Nb₄Ta₅Ti (space group C2/m) was studied in DFT (r2SCAN), where its absorption of a small sphere in water (400 to 700 nm) equals 17 μm²/μm³ and its absorption of a small sphere in water (700 to 1350 nm) equals 3.7 μm²/μm³.
Ta₂MgPb₃O₉ (space group P3̄m1) was studied in DFT (r2SCAN), where its calculated least direct gap with spin-orbit coupling equals 2.76 eV.
Within DFT (r2SCAN), Mg2CuAu5 (space group Pbam) is found to have a nearest neighbours (Cu–Au) of 2.69 Å and a nearest neighbours (Mg–Au) of 2.77 Å.
Within hybrid DFT (HSE06), CrBa₂O₄ (space group P2₁/c) is found to have a sizes of the largest moments within atomic spheres (Cr) of 1.50 μB.
Y5Rh2Ir (space group Pbam) was studied in DFT (r2SCAN), where its mean interband ε2 from 800 to 2500 nm equals 38.
Co₄ZnCu₃O₁₂ (space group Im3̄) was studied in r²SCAN+U, where its nearest neighbours (Cu–O) equals 1.83 Å, its nearest neighbours (Co–O) equals 1.88 Å and its nearest neighbours (Zn–O) equals 2.48 Å.
SnZrCa₂N₄ (space group P2/m) was studied in hybrid DFT (HSE06), where its calculated least direct gap equals 2.25 eV, its calculated band gap with spin-orbit coupling equals 2.14 eV and its calculated least direct gap with spin-orbit coupling equals 2.24 eV.
CoGaCrO4 (space group P4122) was studied in hybrid DFT (HSE06), where its sizes of the largest moments within atomic spheres (Co) equals 2.52 μB and its sizes of the largest moments within atomic spheres (Cr) equals 2.48 μB.
Within r²SCAN+rVV10, antimony sulfobromide (SbSBr) (space group Pnma) is found to have a quadrupole coupling size (S) of 10.4 MHz, a highest NQR line (S) of 5.93 MHz, a field gradient Vzz (Br) of -20.9 ×10²¹ V/m², a field gradient's asymmetry (Br) of 0.40, a quadrupole coupling size (Br) of 156 MHz and a highest NQR line (Br) of 80.1 MHz.
Within DFT (r2SCAN), Ba2Pd2Ga (space group Immm) is found to have a wavelength (dip in reflectance) of 430 nm and a reflectance (dip in reflectance) of 39 %.
Pt₄Pd₃Mg₂ (space group C2/m) was studied in DFT (r2SCAN), where its calculated band gap with spin-orbit coupling equals 0.00 eV.
ZnRh₅Ca₂P₂ (space group P4/mbm) was studied in DFT (r2SCAN), where its nearest neighbours (Rh–P) equals 2.33 Å, its nearest neighbours (Ca–P) equals 2.74 Å and its nearest neighbours (Rh–Zn) equals 2.74 Å.
Within DFT (r2SCAN), Fe4Rh4Pt5 (space group I4/m) is found to have a states at the Fermi level per eV per atom of its element (Fe 3d) of 0.56, a states at the Fermi level per eV per atom of its element (Rh 4d) of 1.04 and a states at the Fermi level per eV per atom of its element (Pt 5d) of 0.47.
Sn₄ZnCu₃Ca₂ (space group P4̄m2) was studied in DFT (r2SCAN), where its unscreened plasma energy of free electrons equals 5.15 eV, its least unscreened plasma energy over polarisations equals 4.07 eV, its lowest plasmon equals 12.81 eV, its sunlight absorbed by an opaque piece equals 41 %, its daylight through a 10 nm film equals 30 % and its width of hyperbolic range equals 0.00 eV.
Within DFT (r2SCAN), FeHfSi₂ (space group Pnma) is found to have a states at the Fermi level of 0.19 per eV per atom.
Within r²SCAN+rVV10, Ag₂SbS₃ (space group Imm2) is found to have a states at Fermi level with spin-orbit coupling of 0.24 per eV per atom.